Compound, System, Theory, Remark, "log10 relative uptake rate (H-terminated Ge vs. SiO2, 400 °C)", "log10 relative uptake rate (H-terminated Ge vs. SiO2, 500 °C)", "log10 relative uptake rate (H-terminated Ge vs. SiO2, 600 °C)"
"Ge(100)-(2×1), with one H on each dimer atom versus amorphous SiO2 with 4.1 OH per nm²", "initial uptake of Ge2H6 with no inhibitor, precursor at 10 Pa", transition-state theory on rev-vdW-DF2//r2SCAN+rVV10 (no better than guessing on published processes), "this method missed its lab check on sticking probabilities; first steps on ideal surfaces, not a film's selectivity; one patch of a glass that a learned potential made; the slab has a lower form; this approach missed its lab check on selectivity; uptake on H-terminated Ge may be too low", 0.2, 0.3, 0.3